Simulation summary

monoclinic HfO2 (P21/c), As on O's site, on the O site with 4 Hf neighbours at a mean 2.20 Å, net spin 0 μB at charge +3 and 1 μB at charge +2, in a metastable form at charge +2 by DD-r2SCAN (remark: it has rearranged away from the named sites; one charge is never the lowest (negative U); such barriers missed their lab check, and real ones can be far lower) -> Eb (Marcus), electron capture, q = +3 0.04 eV
diamond cubic Si (Fd-3m), interstitial N, net spin 0 μB at charge +1 and 1 μB at charge 0 by DD-r2SCAN (remark: other motions may carry the capture; such barriers missed their lab check, and real ones can be far lower) -> Eb (Marcus), electron capture, q = +1 0.68 eV
4H-SiC (P63mc), Ta on Si's site, on the quasi-cubic site of Si, net spin 0 μB at charge +1 and 1 μB at charge 0 by r2SCAN (remark: such barriers missed their lab check, and real ones can be far lower) -> Eb (Marcus), electron capture, q = +1 0.01 eV, classical barrier for hole capture at charge state 0 (configuration-coordinate diagram) 2.34 eV